DFT results

[hybrid DFT (HSE06)] Ti6WO15 (titanium tungsten oxide) in #11: theoretical least direct gap = 3.40 eV, theoretical band gap with spin-orbit coupling = 2.75 eV